Pd$_4$La$_3$ in R$\bar{3}$ was studied in r2SCAN+rVV10, where its K$_0$ equals 81 GPa.

Zr$_8$C$_3$N$_4$ in R$\bar{3}$m was studied in DFT-r2SCAN, where its mean atomic volume equals 13.3 A^3/atom.

Ta$_2$ZrN$_4$ in Cmcm was studied in DFT-r2SCAN, where its crystallographic density D$_x$ equals 10.80 g/cc, its signed distance to the hull of all other phases (positive above) equals 35 meV atom⁻¹, its cohesive energy per atom equals 7.27 eV per atom and its density of states at the Fermi level equals 0.43 per eV per atom.

Sn$_{16}$Cu$_{47}$Li in Cm was studied in DFT-r2SCAN, where its crystallographic density D$_x$ equals 9.03 g/cc, its signed distance to the hull of all other phases (positive above) equals 32 meV atom⁻¹, its cohesive energy per atom equals 3.68 eV per atom and its density of states at the Fermi level equals 0.26 per eV per atom.